v2-sregTM run on Zr4NiIn in P4/mcc, at 6 GPa (remark: doubtful) finished: refractive index at 589 nm = 2.527